First-principles data

With r2SCAN on HSE06 geometries, we obtain for a missing P atom (v(P)) in GaP (charge -2, spin 1/2, about C2 symmetry, nucleus: P with 4 Ga at 2.34 to 2.39 Å, 4.49 Å from the atom with the most spin, mean of 2 alike) (remark: this charge is never the stable one; the isotropic part lacks core polarization) a ³¹P isotropic hyperfine interaction a_iso of 71.7 MHz and a b(³¹P) (A∥ = a + 2b) of 8.32 MHz.
Calculations on interstitial In (Inᵢ) in InP (charge +2, spin 1/2, about Td symmetry, nucleus: P with 4 In at 2.52 to 2.57 Å, 4.96 Å from the atom with the most spin, mean of 12 alike) with hybrid DFT (HSE06) (remark: the isotropic part lacks core polarization) yield a ³¹P isotropic hyperfine interaction a_iso of 7.90 MHz and a b(³¹P) (A∥ = a + 2b) of 0.97 MHz.
With r2SCAN on HSE06 geometries, we obtain for the P-P pair (P(Si)–P(Si)) in α-quartz O₂Si (charge +1, spin 1/2, about C1 symmetry, nucleus: P with 4 O at 1.56 to 1.93 Å, part of the defect and with the most spin) (remark: this charge is never the stable one; the isotropic part lacks core polarization) a ³¹P isotropic hyperfine interaction a_iso of 3644 MHz and a b(³¹P) (A∥ = a + 2b) of 153 MHz.
Calculations on P on Si's site next to P on Si's site in β-Si3N4 (P63/m) (charge +1, spin 1/2, about C1 symmetry, nucleus: P with 4 N at 1.68 to 2.08 Å, part of the defect and with the most spin) with DD-PBE0 on HSE06 geometries (remark: this charge is never the stable one; the isotropic part lacks core polarization) yield a ³¹P isotropic hyperfine interaction a_iso of 3192 MHz and a b(³¹P) (A∥ = a + 2b) of 151 MHz.